Computed values

compound & symmetry & system & method & remark & ionization energy [eV] \\
\hline
(001)-oriented BaLaCuS₃ surface & Pnma & Cu-terminated, with S beneath, from the bulk band edges & HSE06 & - & 5.5 \\
TeF4 & P212121 & (102) surface, ending in F over 2 F, F and Te2F3, from the bulk band edges & r²SCAN+rVV10 & - & 8.4 \\
(101̄2)-oriented SrBi₂O₆ surface & P6₃/mcm & O-terminated, with O and Bi beneath, from the bulk band edges & r2SCAN & - & 7.5 \\
(111̄)-oriented Ag₂Ga₂Te₃S surface & C2 & AgTe-terminated, with Ga beneath, from the bulk band edges & HSE06 & - & 5.6 \\
(100)-oriented BaCaGa₄O₈ surface & Imm2 & O-terminated, with Ga₂O₂ beneath, from the bulk band edges & HSE06 & - & 7.8 \\
(110)-oriented Ag₂Ga₂Se₃S surface & C2 & S-terminated, with Ga beneath, from the bulk band edges & r2SCAN & - & 5.9 \\
CaMg2Sb2 & P-3m1 & (10-12) surface, ending in half a plane of Ca over Mg, from the bulk band edges & HSE06 & - & 3.7 \\
(100)-oriented HP2-SiS₂ surface & - & terminated by half a layer of Si, with 0.5 S (out of 2 S), 1.5 S (out of 2 S), half a layer of Si and S beneath, from the bulk band edges & HSE06 & - & 7.0 \\
(100)-oriented VF₃ surface & C2/c & terminated by half a layer of F, with F and V beneath, from the bulk band edges & HSE06 & - & 8.3 \\
(112)-oriented CrVO4-type VPO₄ surface & Cmcm & O-terminated, with O beneath, from the bulk band edges & HSE06 & - & 7.6 \\
(001)-oriented Zn₂SnGeAs₄ surface & I4̄ & terminated by half a layer of As, with ZnGe beneath, from the bulk band edges & r2SCAN & - & 5.2 \\
Ba7Pd(BO3)6 & R-3 & (10-11) surface, ending in Ba over 2 O, from the bulk band edges & HSE06 & - & 4.9 \\
(010)-oriented CaLa₂TiO₆ surface & P2₁/c & O-terminated, with O and LaO beneath, from the bulk band edges & r2SCAN & - & 6.0 \\
CuBe2GaS4 & I-42m & (102) surface, ending in 2 S over CuBe2GaS2, from the bulk band edges & r2SCAN & - & 5.7 \\
(010)-oriented VS surface & Cmcm & S-terminated, with 2 V beneath, from the bulk band edges & r2SCAN & - & 5.1 \\
(100)-oriented Ba₂Cu₃VS₆ surface & C2/c & Ba-terminated, with 3 S beneath, from the bulk band edges & r2SCAN & - & 4.3 \\
(011̄5)-oriented 3R-CuRhO₂ surface & - & terminated by half a layer of RhO₂, with Cu beneath, from the bulk band edges & r2SCAN & - & 5.4 \\
(100)-oriented BaGd₂O₄ surface & Fd3̄m & terminated by half a layer of Ba, with 2 O beneath, from the bulk band edges & HSE06 & - & 4.8 \\
(100)-oriented Dy₂Be₂GeO₇ surface & P4̄2₁m & O-terminated, with Dy beneath, from the bulk band edges & r2SCAN & 4f levels left out & 6.5 \\
Na2Mg2NiH6 & Pnma & (110) surface, ending in NaH over NaMg2H2, from the bulk band edges & HSE06 & - & 3.5 \\
(121)-oriented orthorhombic-I HfO₂ surface & - & O-terminated, with 4 O beneath, from the bulk band edges & r2SCAN & - & 7.5 \\
(111̄)-oriented As₄Se₂S₃ surface & C2/c & Se-terminated, with As beneath, from the bulk band edges & r²SCAN+rVV10 & - & 5.3 \\
(0001)-oriented KCaBe₂(BO₃)₂F surface & P3̄1c & KF-terminated, with Be beneath, from the bulk band edges & r2SCAN & - & 4.7 \\
(101̄)-oriented CaCO₃ surface & P1̄ & terminated by 2 O, with C beneath, from the bulk band edges & HSE06 & - & 7.6 \\